Simulation summary

monoclinic Zr2GeS5Te [Cm, #8] was studied in DFT-HSE06 (remark: doubtful: it includes the strain energy of another functional's geometry), where its energy of mixing from Ge3S5Te and Zr3S5Te in the P31m structure equals 32.91 meV/atom.
tetragonal Ti2Bi [I4/mmm, #139] was studied in DFT-HSE06, where its formation energy equals -0.19 eV per atom.
monoclinic CaSrF2 [C2/m, #12] was studied in r2SCAN+SOC, where its volume equals 22.3 Å³ per atom.
hexagonal HfNb2 [P-62m, #189] was studied in DFT-r2SCAN, where its density of states within about 0.2 eV of the Fermi level equals 1.388 states/eV per atom.
tetragonal ZnLaRu2Ge2 [P4mm, #99] was studied in DFT-PBEsol, where its bulk modulus equals 97 GPa.
Within DFT-PBEsol, trigonal BaSrPd2P2 [P-3m1, #164] (remark: without LO-TO splitting) is found to have a highest zone-center phonon frequency of 298 cm⁻¹.
VWS4 [Amm2] was studied in r2SCAN+D3(BJ), where its net magnetic moment equals 0.16 μB per atom.
Mg2Sc2Pd [I4/mmm] was studied in DFT-r2SCAN, where its formation energy equals -0.40 eV per atom.
Within HSE06+D3(BJ), NSe [C2/c] (remark: without LO-TO splitting) is found to have a highest zone-center phonon frequency of 852 cm⁻¹.
hexagonal Li6AsP [P-6m2, #187] (1/1 superlattice) was studied in DFT-PBEsol, where its volume equals 15.0 Å³ per atom.
Within DFT-PBEsol, rhombohedral FrFeF6 [R-3, #148] (in the FrOsF6 lattice) is found to have a net magnetic moment of 0.38 μB per atom.
Within DFT-r2SCAN, TlAlPAs [P-4m2] is found to have a theoretical band gap of 0.56 eV.
Within DFT (LDA), orthorhombic SrPbO2 [Pmc2_1, #26] (remark: doubtful: it includes the strain energy of another functional's geometry) is found to have an energy of mixing from PbO and SrO in the Pbcm structure of 10.97 meV/atom.
tetragonal Cs3KAuCl3 [P4/mmm, #123] was studied in DFT-PBEsol, where its mean electron effective mass equals 0.82 electron masses.
Within DFT-PBEsol, KMg3ZnPAs2 [Pmm2] is found to have a shear modulus (Hill average) of 12.80 GPa, a Young's modulus (Hill average) of 33.72 GPa, a Poisson's ratio (Hill average) of 0.318, a longitudinal speed of sound in a polycrystal of 3.864 km/s and a transverse speed of sound in a polycrystal of 1.998 km/s.
Within DFT-r2SCAN, cubic Ra2YAsO6 [Fm-3m, #225] is found to have a static dielectric constant of 19.4.
Within DFT (LDA), GeTe2 [I4/mmm] (on the lattice of SnTe2) is found to have a density of states within about 0.2 eV of the Fermi level of 0.523 states/eV per atom.
Within DFT-r2SCAN, tetragonal NaInSe2 [I-42d, #122] is found to have a theoretical band gap of 1.96 eV.
Within r2SCAN+D3(BJ)-ATM, rhombohedral In7As2Sb5 [R3m, #160] is found to have a formation energy of -0.24 eV per atom.
Within PET-OMat-S (machine-learned potential), orthorhombic MgHfZnGa [Pmmm, #47] (in the MgTiZnGa lattice) (remark: without LO-TO splitting) is found to have a highest zone-center phonon frequency of 322 cm⁻¹.
Within DFT-HSE06, triclinic RbHgBiBr3Cl3 [P1, #1] is found to have a theoretical smallest direct gap of 3.935 eV.
tetragonal NaCdSb [P4/nmm, #129] was studied in DFT-PBEsol, where its formation energy equals -0.30 eV per atom.
Within DFT-r2SCAN, In3N2As [Cm] is found to have a lattice constant a of 6.526 Å, a lattice constant b of 11.40 Å, a lattice constant c of 3.767 Å, a density of 6.495 g/cm³, a mean distance to the nearest neighbour of 2.243 Å and a mean distance from In to its 2 nearest neighbours of 2.193 Å.
Within PET-OMAD-S (machine-learned potential), tetragonal In2BP3 [I-4m2, #119] is found to have a lowest optical phonon at the zone centre (negative if imaginary) of 53.56 cm⁻¹, a mean lattice thermal conductivity at 300 K of 13.42 W/(m K), a lattice thermal conductivity across the c axis at 300 K of 15.38 W/(m K) and a mean lattice thermal conductivity at 300 K with a single isotope of each element of 13.51 W/(m K).